Within AM05, hexagonal Ni$_{2}$SnSb (space group P$\bar{6}$m2, #187) is found to have an atomic volume of 16.6 Å^3/atom. Within OFR2, monoclinic ordered Zr$_{0.5}$Ti$_{0.5}$B (space group P2$_{1}$/c, #14) (on the lattice of TiVB2) is found to have an electronic DOS in a window of about ±0.4 eV centered on the Fermi energy of 0.500 states/eV per atom.